According to DFT (r2SCAN), LaZn4 [I4/mmm] has a smallest zinc–zinc separation d<sub>min</sub> of 2.46 Å and a first-neighbor distance r(La–Zn) of 3.32 Å.
At the DFT (r2SCAN) level, YPd2Sn2 [P4/nmm] shows a first-neighbor distance r(Pd–Sn) of 2.56 Å and a first-neighbor distance r(Y–Sn) of 3.34 Å.
At the DFT (r2SCAN) level, Ca4Mg3Zn [P4/mmm] shows a first-neighbor distance r(Ca–Zn) of 3.21 Å and a first-neighbor distance r(Ca–Mg) of 3.42 Å.
At the DFT (r2SCAN) level, SrAgAuIn [R3m, #160] shows a first-neighbor distance r(Au–In) of 2.81 Å, a first-neighbor distance r(Ag–In) of 2.85 Å and a first-neighbor distance r(Sr–Ag) of 3.20 Å.
At the DFT (r2SCAN) level, RbAgYF<sub>5</sub> [C2/c, #15] shows a first-neighbor distance r(Y–F) of 2.15 Å, a first-neighbor distance r(Ag–F) of 2.31 Å and a first-neighbor distance r(Rb–F) of 2.81 Å.
At the r²SCAN+rVV10 level, Ag<sub>4</sub>CuCl<sub>7</sub> [Cm, #8] shows a first-neighbor distance r(Cu–Cl) of 2.27 Å and a first-neighbor distance r(Ag–Cl) of 2.48 Å.
At the DFT (r2SCAN) level, Mn<sub>2</sub>Al<sub>13</sub> [P-1, #2] shows a first-neighbor distance r(Mn–Al) of 2.44 Å and a smallest aluminum–aluminum separation d<sub>min</sub> of 2.53 Å.
According to r²SCAN+U+rVV10, C<sub>2</sub>H<sub>10</sub>F<sub>4</sub>MoN<sub>2</sub>O<sub>2</sub> [P-1, #2] has a first-neighbor distance r(N–H) of 1.03 Å, a first-neighbor distance r(H–C) of 1.09 Å, a first-neighbor distance r(H–F) of 1.65 Å, a first-neighbor distance r(Mo–O) of 1.70 Å and a first-neighbor distance r(Mo–F) of 1.91 Å.